First-principles data

WCl5 adsorbed on a full inhibitor layer of butanethiol (bound by BuSH → C4H9S* + ½ H2; 6.1 per nm²) on clean W(110) surface (lateral cell area: 1.48 nm²) was studied in transition-state theory on r2SCAN+rVV10 (remark: not checked against measurements; the adsorbed precursor is ionized, so this holds only at about one per cell; with estimated vibrations), where its Arrhenius activation energy Ea,des for desorption of the intact molecule, T = 400 °C equals 1.03 eV, its log10 of the molecular desorption rate constant in s⁻¹ at 250 °C equals 7.0, its log10 of the molecular desorption rate constant in s⁻¹ at 400 °C equals 9.2 and its log10 of the molecular desorption rate constant in s⁻¹ at 550 °C equals 10.6.